Computed values

According to r²SCAN, La2Y4LiAg5 (space group I4/mmm) has a ΔEf of -0.26 eV/atom.
At the r²SCAN+D3(BJ)-ATM level, a neutral Ga-site vacancy (VGa) in orthorhombic Sr5Au2Ga (space group Fmmm) (32-atom supercell) shows a N(E) within ~0.4 eV of EF of 0.754 states/eV per atom.
According to WC, the (11-20) surface of GaSiO3 (space group P-31m) (7.0 Å film) (remark: doubtful: it includes the strain energy of another functional's geometry) has a surface energy per unit area of 1.31 J m⁻².
According to LDA, the (010) face of orthorhombic AgCuAu2Sn2 (space group Cmme) (19.9 Å thick film) has a workfunction of 4.65 eV.
According to r²SCAN, the (11-20) face of rhombohedral Ti4CuAl3 (space group R3m) (5.7 Å thick film) (remark: doubtful: the cells may differ in a second way, such as a distortion that only some of them made, so their differences needn't come from the stated change) has an average nearest-neighbor distance of 2.615 angstrom, a slab thickness between the outermost nuclei of 4.220 angstrom and a separation of the closest pair of atoms of 2.445 angstrom.
According to PET-OMAD-S (machine-learned potential), monoclinic ZrTiN2 (space group C2/m) has a volume per atom of 10.6 Å^3/atom.
According to r²SCAN, the (110) face of tetragonal NaAuC2 (space group P4/mmm) (7.9 Å thick film) has a VBM depth below vacuum of 5.52 eV.
At the optB86b-vdW level, the (010) face of monoclinic RuRh2Co2Al5 (space group Cm) (8.2 Å thick film) shows a N(E) within ~0.2 eV of EF of 0.642 states/eV per atom.
According to HSE06, Sc2Te3 (space group C2/m) has a calculated widest band gap in the vicinity of the Fermi level of 0.642 eV and a calculated energy gap between occupied and unoccupied states of 0.642 eV.
According to LDA, orthorhombic Ba3Ag3Al2CdGe6 (space group F222) has a N(E) within ~0.4 eV of EF of 0.298 states/eV per atom.
According to HSE06, Zn substituting for In in K2TlInO4 (space group P2/m) (1 in 4) has a substitution energy of 3.18 eV.
At the r²SCAN+rVV10+SOC level, hexagonal niobium diselenide (space group P63/mmc) shows a N(E) within ~0.4 eV of EF of 0.594 states/eV per atom.
At the HSE06 level, the (100) face of orthorhombic CsCNSe (space group Pnma) (8.1 Å thick film) shows a surface energy per unit area of 0.09 J m⁻².
According to WC, tetragonal Zr2PtAu3 (space group P4mm) has a N(E) within ~0.4 eV of EF of 0.411 states/eV per atom.
According to LDA, Si substituting for Ga in CaMg5Ga2 (space group Immm) (1 in 6) has a N(E) within ~0.4 eV of EF of 0.372 states/eV per atom.
According to HSE06, the (010) face of monoclinic CaCoTeO5 (space group C2/c) (9.2 Å thick film) has a maximum local spin moment of 2.598 μB.